According to GGA-PBE, orthorhombic Re3Be2Si4 in No. 70 has a net magnetic moment μ of 0.00 μ_B/atom.